First-principles data

Crystal & Space group & Method & Result \\
\hline
TaNb2 & Fd-3m & PET-OMAD-S (machine-learned potential) & isotropic shear modulus μ (Hill approximation) 35.64 GPa; polycrystalline Young's modulus (Hill) 99.91 GPa; stiffness matrix element C11 217.4 GPa; stiffness matrix element C12 145.1 GPa; stiffness matrix element C44 35.33 GPa; maximum zone-centre phonon frequency ω_max of the modelled cell 326.7 cm-1 \\
V5W4 intermetallic & P-3m1, no. 164 & PET-MAD-S 1.6 (machine-learned potential) & isotropic shear modulus μ (Hill approximation) 65.88 GPa; polycrystalline Young's modulus (Hill) 177.9 GPa; stiffness matrix element C11 284.7 GPa; stiffness matrix element C12 150.7 GPa; stiffness matrix element C13 160.4 GPa; stiffness matrix element C33 272.2 GPa \\
CrTiSiC3 & P3m1, no. 156 & HSE & isotropic shear modulus μ (Hill approximation) 41.09 GPa; polycrystalline Young's modulus (Hill) 115.0 GPa; stiffness matrix element C11 338.4 GPa; stiffness matrix element C12 125.2 GPa; stiffness matrix element C13 106.5 GPa; stiffness matrix element C33 350.9 GPa \\
zinc tantalum nitride (ZnTa2N4) & Fd-3m, no. 227 & MACE-MPA-0 (machine-learned potential) & isotropic shear modulus μ (Hill approximation) 94.12 GPa; polycrystalline Young's modulus (Hill) 241.3 GPa; stiffness matrix element C11 269.4 GPa; stiffness matrix element C12 141.7 GPa; stiffness matrix element C44 122.1 GPa; Poisson's ratio (Hill) 0.282 \\